DFT results

Compound  Symmetry  Functional  Shortest B–neighbor distance in the first coordination shell [angstrom]  Longest B bond length in the first coordination shell [angstrom]
monoclinic ruthenium gold aluminum boride Ru3AuAlB7  Pm  PBEsol  1.773  2.208